First-principles data

## (101)-oriented alpha-cristobalite SiO2 with a silanol number of 4.9 OH/nm2 (all single silanols), reaction Ge-O-H* + SiH3(NiPr2) → Ge-O-SiH3* + HNiPr2 (next cycle's ligand exchange; following O-H* + GeCl4 → O-GeCl3* + HCl and then O-GeCl3* + H2O → O-GeCl2(OH)* + HCl and then O-GeCl2(OH)* + H2O → O-GeCl(OH)2* + HCl and then O-GeCl(OH)2* + H2O → O-Ge(OH)3* + HCl; the grafted Ge is bonded to one O of the surface), simulation box cross-sectional area: 1.63 nm2
HSE06-D3(BJ)//r²SCAN+rVV10 with a ωB97M-V cluster correction results
remark: r2SCAN+rVV10 missed its lab check on barriers; a higher saddle may lie on the way; the saddle covers only a later part of the step
activation barrier, largest rise from a minimum to a saddle: 0.30 eV
transition state energy ETS referenced to the non-interacting reactants: -0.64 eV
overall activation energy (maximum energy increase from any state to any later state, including desorption): 0.68 eV